Simulation summary

We ran r2SCAN+rVV10//rev-vdW-DF2 on the reaction RhCl(CO)2* + Al* → Rh(CO)2* + AlCl* on the Rh(100) surface (remark: the same calculation in rev-vdW-DF2 missed its lab check) and found that its activation barrier with respect to the separately adsorbed reactants is 0.20 eV.